RhAuCd₂In₂ [P4/mmm, #123], 4/4 superlattice
functional: GGA-PBEsol
DOS within ~0.4 eV of EF: 0.425 states/eV per atom

Y₂Ag₂SiGe [P6̄m2, #187], 1/1 superlattice
functional: r2SCAN-L
DOS within ~0.4 eV of EF: 0.349 states/eV per atom